Calculated properties

Crystal, Symmetry, Functional, Result
NiK2F6, Fm-3m, GW (G₀W₀@r2SCAN), computed least direct gap 5.87 eV; quasiparticle weight at valence top 0.73; quasiparticle weight at conduction bottom 0.75
Cu4SrAs2, R-3m, DFT-r2SCAN, quadrupole coupling size (As) 0.769 MHz; highest NQR line (As) 0.384 MHz